Calculated properties

Formula & Space group & Case & Functional & Mean distance to the nearest neighbour [Å] & Distance between the film's outermost nuclei [Å] & Shortest distance between two atoms [Å] \\
\hline
BaRhPd$_2$Ga$_4$ & R-3m, #166 & (11-20) slab, 4.2 Å thick layer & r²SCAN & 2.627 & 2.422 & 2.499 \\
ScHfAu$_4$ & P4/mmm, #123 & (110) slab, 5.0 Å thick layer & r²SCAN & 2.823 & 2.681 & 2.778 \\
LaCoGeN & P4/nmm, #129 & (100) slab, 3.8 Å thick layer & r²SCAN & 2.145 & 2.522 & 1.958 \\
Ti$_3$TaRu$_4$ & P4/mmm, #123 & (110) slab, 8.7 Å thick layer & r²SCAN & 2.585 & 6.742 & 2.478 \\